At the optB88-vdW//rev-vdW-DF2 level, the reaction cyclo[CCCHCHCH]* → CCHCHCHC* on Si-terminated ZrSi2(021) (axes c < a < b) (remark: not checked against measurements) shows a ΔrE for separately adsorbed species of 0.78 eV.
According to transition-state theory on HSE06-D3(BJ)//r2SCAN+rVV10, the reaction O-H* + CoCp2 → O-Co(C5H5)* + CpH (CoCp2 = bis(cyclopentadienyl)cobalt) at a full inhibitor layer of (dimethylamino)trimethylsilane (bound by SiMe3(NMe2) + H* → SiC3H9* + C2H7N; 0.7 per nm²) on methylated a-SiO₂ (SiOCH model) with 2.8 Si-CH₃ and 1.4 OH per nm² (supercell area 1.45 nm², p_gas = 10 Pa) (remark: not checked against measurements; its electronic state is in doubt; one patch of a glass that a learned potential made; the slab may have a lower form; with estimated vibrations) has an activation energy from the local Arrhenius slope for gaseous product desorption at 250 °C of 0.84 eV and a lg(k_des/s⁻¹) for gaseous product desorption, T = 250 °C of 11.1.
According to ωB97X-D3(BJ), gaseous PbS2 (name: lead disulfide) has a distance between the central Pb atom and a coordinating S atom of 2.223 Å and an angle between two Pb–S bonds of 180 deg.
According to binary-encounter-Bethe (BEB) theory on Hartree-Fock orbitals with an ωB97M-V threshold, gaseous W(CO)3(NH3) (name: amminetricarbonyltungsten) (remark: not checked against measurements; Hartree-Fock's electronic state may differ from DFT's) has a σ_ion (total, electron impact, 8 eV) of 0.461 Å², a σ_ion (total, electron impact, 10 eV) of 1.88 Å², a σ_ion (total, electron impact, 12 eV) of 3.13 Å², a σ_ion (total, electron impact, 15 eV) of 4.59 Å², a σ_ion (total, electron impact, 20 eV) of 7.57 Å² and a σ_ion (total, electron impact, 30 eV) of 12.6 Å².
According to r²SCAN, an O atom (bonded to 1 In, 1 Ga and 2 Zn; 2.56 Å from the defect) at an O vacancy (charge +2; the missing O was bonded to 2 In, 1 Ga and 1 Zn; nearest metals Ga at 2.1 Å, Zn at 2.4 Å, In at 2.4 Å, In at 2.6 Å and Ga at 3.2 Å) in amorphous 2:1:2 indium-gallium-zinc oxide (remark: such values missed their lab check; a learned potential made the glass) has an electric quadrupole coupling constant C_Q of the O-17 nucleus of 1.45 MHz and a ηQ of 0.78.
According to B2GP-PLYP-D3(BJ)//ωB97X-D3(BJ), the gas-phase dissociative electron attachment e⁻ + InMe2I → InMe2 + I⁻ (remark: not checked against measurements) has a thermodynamic threshold (T = 0 K) of 0.32 eV.
At the CCSD(T)//PBE0-D3(BJ) level, the gas-phase reaction Rh(EtCp)(CO)2 → Rh(EtCp)(CO) + CO (remark: not checked against measurements; a ground state's spin is unsure) shows a bond dissociation enthalpy, ΔH_298 of 222.5 kJ mol⁻¹.
At the r²SCAN level, the bound Cl–vacancy pair, with the vacancy on the Ti site, in TiN (titanium nitride) (space group Fm-3m, #225) (Cl coordination: 6 N + 4 Ti) (remark: not checked against measurements; the small cell strains the interstitial, raising its energy) shows an Eb of interstitial Cl to the vacancy (no ZPE, Eb > 0 for attraction) of 2.65 eV and an Eb of interstitial Cl to the vacancy (with ZPE, Eb > 0 for attraction) of 2.66 eV.